Q: What does DFT-PBE give for HfGeSiO6 [P2]?
A: The mean electron mass is 0.70 m_e.